According to SevenNet-l3i5 (machine-learned potential), the (001) surface of Cd2CuP2O8 (No. 2) (t_film = 13.0 Å) has a γ_surf of 0.3 J/m^2.

At the EAM (force field) level, the (110) surface of Ag4Cu (No. 123) (t_film = 8.0 Å) shows a γ_surf of 1.0 J/m^2.

According to SCAN+rVV10, the (10-11) surface of V2WMo2 (No. 166) (t_film = 10.8 Å) (remark: doubtful: it includes the strain energy of another functional's geometry) has a γ_surf of 3.7 J/m^2.

According to HISS, the (100) surface of Tl3In2I5 (No. 12) (t_film = 14.0 Å) (remark: doubtful: it includes the strain energy of another functional's geometry) has a γ_surf of 0.1 J/m^2.

At the HSE06 level, the (100) surface of lutetium sesquitelluride (No. 70) (t_film = 8.4 Å) shows a γ_surf of 0.7 J/m^2.

According to HSE06, the (110) surface of TiCu2Al (Fm-3m) (6.3 Å film) (remark: doubtful: it includes the strain energy of another functional's geometry) has a γ_surf of 2.0 J/m^2.

At the PBEsol level, the (11-20) surface of CdHgS2 (No. 156) (t_film = 8.3 Å) shows a γ_surf of 0.3 J/m^2.

According to PBEsol, the (100) surface of Zr3Cr2N5 (C2/m) (17.5 Å film) has a γ_surf of 2.2 J/m^2.

At the PBEsol+SOC level, the (110) surface of VIrAl2 (No. 225) (t_film = 4.3 Å) shows a γ_surf of 2.1 J/m^2.

According to r2SCAN+SOC, the (100) surface of V7Pt (No. 139) (t_film = 10.5 Å) (remark: doubtful: it includes the strain energy of another functional's geometry) has a γ_surf of 2.8 J/m^2.

According to r2SCAN+rVV10, the (100) surface of Sr2Ag2Ga (No. 15) (t_film = 10.0 Å) has a γ_surf of 0.7 J/m^2.

According to r2SCAN, the (100) surface of Rh7Al3 (No. 12) (t_film = 12.8 Å) has a γ_surf of 2.3 J/m^2.

At the LDA level, the (100) surface of NbRh2Zn (I4/mmm) (8.1 Å film) (remark: doubtful: it includes the strain energy of another functional's geometry) shows a γ_surf of 2.7 J/m^2.

At the HSE06 level, the (100) surface of YFe2GeP (No. 107) (t_film = 7.7 Å) (remark: doubtful: it includes the strain energy of another functional's geometry) shows a γ_surf of 0.7 J/m^2.

At the optB88-vdW level, the (10-10) surface of NbAuSe2 (No. 194) (t_film = 8.9 Å) (remark: doubtful: it includes the strain energy of another functional's geometry) shows a γ_surf of 0.9 J/m^2.

At the HSEsol level, the (100) surface of Fr4RbBr5 (No. 71) (t_film = 5.1 Å) (remark: doubtful: it includes the strain energy of another functional's geometry) shows a γ_surf of 0.1 J/m^2.

According to r2SCAN, the (001) surface of NbPt2Pd6 (No. 12) (t_film = 5.9 Å) has a γ_surf of 1.6 J/m^2.

At the r2SCAN level, the (110) surface of ZrCu2Zn (Fm-3m) (10.8 Å film) shows a γ_surf of 1.8 J/m^2.

According to r2SCAN, the (100) surface of NbFeNiGa (No. 119) (t_film = 3.8 Å) has a γ_surf of 2.2 J/m^2.

At the HSE06 level, the (11-20) surface of YNi4Ga2Al (R-3m) (10.0 Å film) (remark: doubtful: it includes the strain energy of another functional's geometry) shows a γ_surf of 1.6 J/m^2.

According to GAM, the (100) surface of BaNiGa3 (I4mm) (8.8 Å film) (remark: doubtful: it includes the strain energy of another functional's geometry) has a γ_surf of 0.6 J/m^2.

According to r2SCAN+D3(BJ)-ATM, the (100) surface of Sc2Ru3In (No. 65) (t_film = 4.4 Å) has a γ_surf of 2.1 J/m^2.

According to HISS, the (100) surface of MnFe7 (I4/mmm) (9.9 Å film) (remark: doubtful: it includes the strain energy of another functional's geometry) has a γ_surf of 1.9 J/m^2.

According to r2SCAN, the (110) surface of silver astatide (No. 216) (t_film = 9.4 Å) has a γ_surf of 0.1 J/m^2.